Simulation summary

| crystal | system | method | remark | result |
|---|---|---|---|---|
| amorphous Al2O3 on monolayer WSe2 | W atom (bonded to 6 Se at 2.52 to 2.53 Å; 3.2 Å into the monolayer WSe2 from the interface) in a stack | HSE06 ΔSCF on HSE06+D3(BJ) geometries | atoms' shifts narrowly missed their lab check; one small model of the interface | core-level W 4f binding-energy shift (relative to the mean line inside the monolayer WSe2) 0.00 eV |
| 2H-tungsten(IV) sulfide | C atom occupying a S lattice site, 2H polytype, at the measured lattice, charge 0, atom: W with 1 C at 2.02 Å and 5 S at 2.41 to 2.44 Å, 2.0 Å from the defect | PBEsol ΔSCF on r²SCAN geometries | such values missed their lab check, which had only other elements | W 4f binding energy shift with respect to the pristine bulk -0.20 eV |